formula; case; functional; remark; segregation energy from a substitutional site in bulk NiAl (negative if bound) (most stable site) [eV]
Ti substituting for Ni at the Σ5 (210)[001] symmetric tilt grain boundary in CsCl-type NiAl; one solute atom per 0.73 nm²; DFT (PBEsol); not checked against measurements; -1.01